Simulation summary

Zn4RhIrCa2 (Amm2, no. 38) | r²SCAN+SOC (remark: doubtful: the cell and its end members may not have kept one structure) | enthalpy of mixing ΔH_mix from the Cmcm end members CaRhZn2 and CaIrZn2 -1.831 meV/atom